First-principles data

Compound  Symmetry  System  Theory  Density of states N(E) averaged over approximately E_F ± 0.4 eV [states/eV per atom]
Zn2NbTi  P4/mmm, No. 123  neutral H_i, supercell of 32 atoms  PBEsol  0.660